Relaxed structures from a DFT study of Al on Ga's site near the interface of amorphous Al2O3 on amorphous InGaZnO4

They can include metastable forms and reference structures, such as a clean host or a free molecule. Learned potentials proposed many of the starting structures, and made any amorphous part.

A periodic cell (Al105Ga39In40O316Zn40, charge +1, net moment 1 μB), relaxed in HSE06:
540
Lattice="11 11 0 -11 11 0 0 0 25.6374" pbc="T T T"
O -3.424 9.467 0.219
O 7.573 9.461 0.224
O 0.262 9.909 0.227
O 0.26 20.908 0.237
Ga -2.699 3.753 0.306
Ga -2.693 14.756 0.301
In 2.586 3.949 0.498
In 2.586 14.957 0.483
O -5.304 7.203 0.642
O 5.698 7.192 0.642
Zn 6.909 11.227 0.644
Zn -4.082 11.231 0.659
Zn -7.458 11.551 0.672
Zn 3.536 11.551 0.663
In -1.593 9.073 1.041
In -1.596 20.073 1.047
Ga -5.311 5.317 1.057
O -2.013 5.325 1.077
In -0.042 6.131 1.146
In -7.424 7.523 1.063
In 3.577 7.517 1.06
O 1.391 7.711 1.117
Ga -5.313 16.308 1.07
O -2.02 16.329 1.083
In -0.047 17.133 1.145
O 1.39 18.712 1.115
O -5.157 14.228 1.175
O 5.84 14.223 1.163
O 3.835 5.398 1.292
O 3.838 16.4 1.283
O -1.92 2.682 1.614
Zn -0.009 2.889 1.622
O -7.664 9.825 1.602
O 3.342 9.816 1.581
O 3.06 13.214 1.633
O -1.913 13.685 1.609
Zn -0.003 13.888 1.612
O 0.393 0.958 1.733
O 0.394 11.957 1.719
O -7.934 13.208 1.653
Zn -9.542 9.641 1.827
Zn 1.463 9.647 1.814
O 0.925 4.474 2.191
O 0.923 15.477 2.184
O -5.175 11.296 2.337
O 5.826 11.288 2.327
O -1.336 7.534 2.514
O -2.196 10.568 2.471
O 8.813 10.562 2.487
O -1.337 18.536 2.52
Ga -5.186 13.118 2.572
Ga 5.816 13.11 2.558
O -4.619 5.571 2.846
Zn -2.555 5.804 2.925
O -4.621 16.568 2.861
Zn -2.553 16.801 2.938
O -6.716 7.708 3.072
O 4.293 7.705 3.069
Ga -0.631 11.291 3.073
Ga 10.377 11.288 3.091
Ga 2.853 13.025 3.43
Zn -2.14 2.859 3.521
O 0.413 9.723 3.482
In -6.741 9.884 3.484
In 4.275 9.88 3.459
Ga -8.146 13.018 3.451
Zn -2.138 13.862 3.514
O 0.421 20.727 3.503
O 1.069 6.707 3.723
O 1.073 17.717 3.714
O -3.834 13.073 3.828
O 7.162 13.065 3.818
Ga -0.246 7.975 3.942
O -6.39 13.675 3.893
O 4.61 13.668 3.875
Ga -0.245 18.977 3.949
Ga 1.358 4.865 3.979
Zn -5.995 15.681 3.993
Zn 4.996 15.677 3.956
Ga 1.359 15.875 3.967
In -3.628 10.911 4.114
In 7.381 10.912 4.118
O 2.919 11.354 4.133
O -8.088 11.36 4.185
O -1.69 4.553 4.259
Zn 2.886 7.117 4.262
In -4.99 7.332 4.27
In 6.018 7.333 4.274
O -1.675 15.55 4.263
Zn 2.889 18.115 4.275
O 1.643 3.005 4.368
O -4.978 9.387 4.409
O 6.027 9.391 4.413
O 1.655 14.011 4.367
O -0.882 1.449 4.497
O -0.874 12.461 4.47
O 3.22 5.182 4.591
O 3.221 16.18 4.564
O -3.107 6.912 4.983
Zn 1.615 10.183 5.017
O -3.103 17.891 4.99
O -8.032 8.829 5.139
O 2.973 8.83 5.127
Zn -9.4 10.172 5.07
O -2.25 10.084 5.479
O 8.735 10.063 5.495
Ga -5.266 13.42 5.499
Ga 5.727 13.413 5.491
O -4.807 15.223 5.546
O 6.166 15.226 5.518
Zn 0.167 2.934 5.689
O -0.376 8.119 5.737
Zn 0.146 13.97 5.67
O -0.373 19.124 5.743
O 0.869 4.905 5.913
In -2.761 5.024 5.934
O -4.439 11.871 5.929
O 6.619 11.9 5.948
O 0.877 15.922 5.897
In -2.719 16.004 5.961
O -5.942 6.849 6.115
O 5.071 6.843 6.12
In 2.812 4.08 6.416
In 2.808 15.039 6.371
In -2.353 8.243 6.537
In 9.772 11.515 6.483
In -1.227 11.555 6.459
In -2.358 19.216 6.535
O 4.165 13.324 6.583
O -6.824 13.383 6.61
Zn 0.264 6.543 6.711
O 0.824 10.75 6.707
Zn 0.301 17.564 6.722
O -10.199 10.722 6.766
In -7.12 8.31 6.934
In 3.876 8.295 6.926
O -1.252 13.616 7.023
O -1.207 2.573 7.074
Zn 2.764 11.941 7.094
Zn -8.197 11.955 7.106
O 1.547 2.542 7.21
O 1.518 13.535 7.181
Zn -5.364 5.385 7.348
O -6.831 10.407 7.305
O 4.179 10.389 7.282
O -1.63 6.32 7.355
Zn -5.311 16.411 7.367
O -1.591 17.331 7.357
O 1.724 7.7 7.597
O 1.732 18.716 7.639
In -4.605 10.837 7.67
In 6.398 10.816 7.656
O -3.548 4.393 7.757
O -3.926 8.831 7.788
O 7.075 8.815 7.793
O -3.524 15.472 7.808
Ga 0.817 9.319 7.888
O 4.007 15.489 8.012
Ga 0.816 20.319 7.993
O 4.027 4.547 8.068
O -2.539 11.441 8.129
O 8.478 11.404 8.171
In 8.11 13.532 8.492
In -2.87 13.589 8.514
O -0.858 9.07 8.645
Ga -6.545 13.725 8.561
Ga 4.437 13.705 8.552
O -4.876 12.914 8.657
O 6.107 12.87 8.657
In 0.247 3.008 8.802
In 0.284 14.026 8.808
O -0.825 20.082 8.824
Zn -2.483 5.518 8.988
O -6.764 8.328 9.021
O 4.202 8.321 9.026
Zn -2.359 16.573 9.026
O -7.62 12.183 9.117
O 3.356 12.154 9.106
O -5.04 6.095 9.24
Ga -7.078 10.22 9.204
Ga 3.897 10.218 9.166
O 5.965 6.142 9.28
O 1.979 9.77 9.325
O -8.979 9.786 9.378
O -1.565 3.805 9.648
Zn 2.21 7.622 9.559
In -4.668 8.131 9.612
In 6.318 8.168 9.634
O -0.007 12.111 9.566
O -1.506 14.823 9.626
Zn 2.279 18.586 9.587
O 0 1.144 9.668
O -5.263 10.392 9.786
O 5.715 10.365 9.778
In -1.604 10.923 9.953
In 9.435 10.891 10.014
O 1.707 14.887 10.022
O 1.631 3.897 10.057
Ga -1.019 7.908 10.132
Zn -9.27 11.54 10.136
Zn 1.692 11.509 10.146
Ga 4.632 5.318 10.226
O -2.676 7.064 10.209
Ga 4.735 16.276 10.329
O -2.63 18.104 10.311
O 0.456 6.897 10.385
O 4.549 14.418 10.367
O -6.474 14.456 10.37
O 0.534 17.928 10.444
Ga -0.951 18.96 10.397
Zn 6.165 12.211 10.546
Zn -4.811 12.255 10.549
O -2.865 12.506 10.567
O 8.119 12.47 10.595
O 3.154 6.415 10.719
O 3.279 17.426 10.748
Ga 2.907 3.044 11.183
Ga 2.903 14.014 11.2
O -1.253 9.375 11.293
O -1.058 20.471 11.497
In 1.19 5.316 11.596
In 1.22 16.308 11.604
In -1.867 2.891 11.672
O -8.726 12.425 11.73
O 2.206 12.408 11.727
In -1.752 13.826 11.721
O 3.342 9.345 11.848
O -7.536 9.381 11.813
Zn -3.639 17.098 11.826
O 5.352 5.906 11.945
Ga -6.691 7.502 11.944
Ga 4.174 7.508 11.93
O -5.039 8.473 11.935
O -5.503 5.908 11.997
Zn -3.447 6.302 11.968
O 5.849 8.488 11.952
O -5.701 12.225 12.225
O 5.273 12.196 12.226
O -0.033 14.703 12.272
O -2.918 15.435 12.348
O -0.018 3.349 12.357
O -2.794 4.573 12.428
Zn -5.913 10.331 12.365
Zn 4.949 10.328 12.388
O 2.885 15.266 12.514
O 2.784 4.246 12.55
O 10.209 11.76 12.808
O -0.856 12.087 12.798
Ga 0.901 1.529 12.913
Ga -1.205 8.938 13.085
Ga 0.967 12.267 13.075
Al -0.365 20.947 13.145
O -2.686 7.751 13.217
Ga -8.586 9.086 13.3
O -3.025 18.352 13.34
Zn 4.339 4.902 13.413
O 0.534 8.238 13.399
Ga 2.265 9.09 13.351
Zn 4.398 15.902 13.435
O 0.649 19.391 13.416
O 0.397 5.557 13.54
O 3.274 7.324 13.496
O 3.397 18.387 13.506
O 0.62 16.645 13.616
Ga -5.054 13.043 13.699
Ga 5.971 13.007 13.679
O 7.842 13.157 13.692
Ga -4.289 8.434 13.78
Ga 6.501 8.388 13.784
O -9.68 10.716 13.781
O -3.211 13.176 13.828
O 1.525 10.733 13.934
O 5.921 14.809 13.984
O -5.129 14.852 14.002
Al -3.237 15.046 14.038
Al 0.042 3.945 14.145
Al -3.234 4.061 14.059
O -4.741 10.179 14.074
O 6.195 10.154 14.09
Al 0.084 15.029 14.062
O 1.036 13.553 14.328
O 0.985 2.471 14.417
O 9.539 9.956 14.534
Al 0.59 6.91 14.59
O -1.508 9.925 14.579
Al 0.652 18.043 14.581
In -1.689 12.052 14.793
O -1.553 14.865 14.825
O -1.591 3.739 14.884
In 9.274 12.077 14.852
O -3.526 5.575 15.045
O -3.544 16.608 14.994
O 3.078 9.189 15.116
O -7.905 9.292 15.075
O -5.233 7.62 15.24
Al -7.334 7.529 15.33
Al 3.608 7.464 15.331
O 5.665 7.577 15.265
O 4.151 16.707 15.342
O 4.11 5.657 15.355
O -5.688 12.445 15.37
O 5.336 12.454 15.367
O -0.799 18.217 15.547
O -0.814 7.208 15.591
Al -9.15 10.439 15.571
O 1.936 6.699 15.654
Al 1.943 10.422 15.683
Al -4.814 10.93 15.673
Al 6.153 10.911 15.688
O 1.989 17.8 15.679
Al -5.159 5.706 15.846
O 3.086 14.421 15.842
Al -5.187 16.67 15.83
O 3.065 3.371 15.871
Al -1.188 19.939 15.93
O 0.65 4.258 16.049
Al -1.161 8.954 16.025
Al -2.345 17.476 16.023
Al 1.409 2.5 16.137
Al 2.448 5.02 16.095
Al -2.375 6.487 16.085
Al 1.42 13.535 16.077
O 0.677 15.281 16.073
Al 2.45 16.074 16.064
O -3.175 11.301 16.226
O 7.797 11.304 16.226
O 8.18 8.234 16.314
O -8.794 11.948 16.302
O 2.247 12.001 16.307
O -2.794 8.251 16.381
O 0.448 9.656 16.391
O -0.47 12.886 16.425
Al -6.401 13.739 16.428
Al 4.601 13.764 16.416
O 0.435 20.636 16.356
O -0.49 1.857 16.507
Al -1.174 14.58 16.645
Al -1.203 3.551 16.705
O 5.513 9.721 16.804
O -5.469 9.755 16.801
O -5.242 15.081 16.77
O 5.757 15.104 16.771
Al -4.473 8.236 16.944
Al 6.518 8.2 16.938
O -2.077 5.125 17.209
O -2.917 13.8 17.234
O -2.082 16.14 17.174
O 3.898 7.635 17.293
O -7.046 7.678 17.276
O 8.066 13.787 17.268
O -4.325 6.399 17.368
O -4.353 17.375 17.357
Al -3.721 4.307 17.639
Al -3.71 15.308 17.625
O -8.282 10.148 17.74
O 2.711 10.151 17.679
Al 4.162 9.278 17.844
Al -3.098 12.147 17.776
Al 7.885 12.129 17.795
O 2.51 16.235 17.837
O 2.482 5.204 17.859
Al -6.811 9.319 17.855
O -6.718 12.899 17.929
O 4.298 12.929 17.925
O 1.532 2.568 18.062
Al 0.964 9.577 18.104
Al 2.628 12.052 18.141
O 1.536 13.586 18.053
Al 0.966 20.571 18.079
Al -8.38 12.009 18.155
Al 2.737 17.887 18.334
Al 2.707 6.856 18.366
O -0.678 3.509 18.514
O -0.681 14.517 18.481
O 1.359 7.938 18.573
O -0.805 9.095 18.612
O 6.469 11.512 18.646
Al 1.155 15.317 18.624
O 1.368 18.936 18.555
O -0.795 20.09 18.615
Al -0.126 1.775 18.652
Al 1.142 4.292 18.676
O -4.262 8.498 18.722
O 6.739 8.477 18.71
O -4.512 11.539 18.655
O -1.668 11.817 18.75
Al -0.109 12.8 18.651
O -10.143 11.202 18.832
O 0.873 11.214 18.831
O 9.31 11.803 18.77
O 0.114 5.739 18.928
O 0.113 16.745 18.902
Al -3.797 17.764 19.145
Al -1.549 5.046 19.232
Al -3.797 6.787 19.156
Al -1.54 16.043 19.219
O -3.54 4.737 19.341
O -2.062 6.827 19.332
Al -0.314 7.437 19.301
O -3.534 15.734 19.33
O -2.062 17.82 19.326
Al -0.308 18.437 19.285
Al -5.893 12.5 19.479
Al 5.109 12.497 19.472
O -6.446 9.346 19.637
O 4.538 9.325 19.624
Al -1.523 10.316 19.668
Al 9.477 10.295 19.674
Al 6.369 9.948 19.792
Al -4.622 9.971 19.802
O -7.672 11.879 19.9
O 3.337 11.873 19.875
O 3.473 17.742 19.937
O 3.455 6.719 19.958
O 5.944 6.376 20.345
O 1.887 15.25 20.33
O 0.45 1.916 20.447
O 1.884 4.23 20.36
O -5.047 6.387 20.357
O 0.456 12.926 20.445
O -3.011 10.186 20.514
O 7.981 10.16 20.506
O -5.027 13.801 20.456
O 5.981 13.793 20.454
Al -6.148 7.767 20.741
Al 4.84 7.752 20.741
Al -10.035 11.198 20.725
Al 0.97 11.206 20.722
O 2.053 9.756 20.848
Al -4.854 15.617 20.794
Al 6.149 15.619 20.794
O -8.949 9.755 20.858
Al 3.747 10.457 20.941
O 5.559 11.34 20.877
O -5.437 11.353 20.885
O -1.231 15.698 20.946
O -1.24 4.702 20.957
O 0.095 7.473 21.025
Al -7.256 10.459 20.953
Al 2.955 16.481 21.049
O 0.099 18.472 21.013
Al 2.946 5.466 21.081
O -0.565 10.394 21.096
O -0.572 21.393 21.105
O 6.192 8.773 21.448
Al 1.298 2.987 21.49
O -4.794 8.784 21.455
Al 1.309 14.011 21.467
O 4.377 15.574 21.636
O 4.375 4.569 21.654
Al 0.051 5.774 21.821
Al 1.653 8.172 21.778
Al -4.407 12.661 21.816
Al 6.593 12.653 21.815
Al 0.059 16.777 21.81
Al 1.653 19.172 21.774
O 3.607 8.245 22
O -7.384 8.254 22
Al -3.409 9.623 22.138
Al 7.582 9.61 22.133
O 1.831 17.287 22.144
O 1.819 6.28 22.161
O -2.746 13.348 22.248
O -3.82 4.851 22.309
O 8.255 13.342 22.253
O -3.819 15.855 22.304
Al -2.138 4.194 22.401
Al -2.135 15.199 22.391
O -10.006 11.477 22.538
O 0.997 11.476 22.532
O -8.311 13.453 22.516
O 2.694 13.456 22.492
O 0.438 3.975 22.64
O 0.457 14.99 22.63
O 3.857 10.929 22.75
O -7.14 10.933 22.76
Al -0.395 10.248 22.875
Al -6.857 14.358 22.925
Al 4.145 14.365 22.909
Al -0.4 21.246 22.881
O -1.942 9.078 22.988
O 9.049 9.074 22.99
O -4.009 11.11 23.007
O 6.982 11.1 22.998
O -1.218 5.933 23.096
O -5.395 13.385 23.131
O 5.603 13.386 23.123
O -1.213 16.936 23.086
O 0.763 8.863 23.275
Al -8.537 11.848 23.311
Al 2.465 11.856 23.3
O 0.758 19.86 23.277
O -5.966 6.462 23.603
O 5.035 6.459 23.6
Al -6.852 7.927 23.628
Al 4.146 7.921 23.627
Al -4.422 5.766 23.71
Al -5.651 10.847 23.728
Al 5.342 10.837 23.72
Al -4.423 16.76 23.711
Al -1.718 7.463 23.756
Al -1.718 18.46 23.756
Al -2.306 12.725 23.863
Al 8.698 12.724 23.868
O -1.689 3.538 24.203
O -3.417 7.168 24.185
O -5.635 9.14 24.238
O 5.364 9.133 24.237
O -1.012 11.533 24.177
O 9.987 11.529 24.185
O -1.685 14.543 24.193
O -3.416 18.161 24.187
Al 0.099 3.923 24.33
Al 0.102 14.929 24.318
O -6.936 14.474 24.689
O 4.063 14.477 24.675
O 2.831 8.054 24.76
O 2.832 19.062 24.763
Al 1.042 8.397 25.006
O -8.864 11.528 24.969
O 2.137 11.532 24.956
Al -5.282 13.646 25.025
Al 5.711 13.641 25.015
Al 1.041 19.398 25.009
O -4.303 4.622 25.104
O -4.306 15.613 25.102
O 1.004 5.119 25.223
O -0.73 7.66 25.221
Al -4.445 8.224 25.182
Al 6.555 8.216 25.183
O -5.805 11.813 25.225
O 5.189 11.809 25.214
O -3.496 12.962 25.178
O 7.498 12.956 25.175
O 1 16.126 25.218
O -0.733 18.661 25.223
O 0.568 2.562 25.338
O 0.571 13.567 25.325
Al 0.429 0.739 25.5
Al 0.43 11.742 25.486
